Simulation summary

formula  system  method  bond length from Pb to the ligand's carbonyl O [angstrom]  length of the Pb–O(H) bond [angstrom]
aqueous [Pb(C5H7O2)(OH)]  distorted trigonal pyramidal, singlet, ligand bound by 2 carbonyl O; ligand, in any protonation state: acetylacetonate  B3LYP-D4/C-PCM with no outer waters  2.363  2.235